Computed values

C substituting for Si close to the interface between Al2O3 and 4H-SiC(0001), depth 3.4 Å in 4H-SiC from interface 1, Si-face (0001) 4H-SiC/Al2O3, 4-fold C-coordinated site | HISS (remark: one site in one model; the same calculation in HSE06 missed its lab check) | effective U for charge state 0: 4.02 eV | effective U for charge state -1: -0.39 eV
interstitial H near the interface of amorphous SiO2 on β-Ga2O3(-201), 1.6 Å into the amorphous SiO2 from interface 2, bonded to 1 O at charge +1, bonded to 1 Ga at charge -1 | TASK (remark: one site in one model; the H stays a proton, with its electrons on the stack's own atoms; its depth differs with its charge; the same calculation in HSE06 missed its lab check) | effective U for charge state 0: -5.06 eV
interstitial H near SiO2-covered polar faces of Al0.25Ga0.75N, interface 1, a-SiO2 on the metal face of Al0.25Ga0.75N(0001), 1.5 Å into the SiO2, charge +1: bonded to 1 N, charge -1: bonded to 1 Al | TASK (remark: one site in one model; the H stays a proton, with its electrons on the stack's own atoms; its depth differs with its charge; the same calculation in HSE06 missed its lab check) | effective U for charge state 0: -2.19 eV